Computed values

PBEsol predicts that AlGaMgSe2Te2 (No. 5) (remark: doubtful) has an electron band mass of 0.27 mₑ. r2SCAN+SOC predicts that Cd4S2SeTe (No. 38) has an electron band mass of 0.11 mₑ. HSE06+D3(BJ) gives In2Si2Te3S3 (No. 8) an electron band mass of 0.28 mₑ. LDA gives K2GeMoN4 (I-4) an electron band mass of 1.22 mₑ. r2SCAN predicts that Cd2Mg2KAs3 (No. 166) has an electron band mass of 0.07 mₑ. PBEsol predicts that Cs3La3S3Te2Se (Cm) (remark: doubtful) has an electron band mass of 0.57 mₑ. r2SCAN+D3(BJ) gives Cu2SbAsS8 (No. 5) an electron band mass of 0.87 mₑ. HSE06 gives Y6TeS12 (No. 148) an electron band mass of 0.38 mₑ.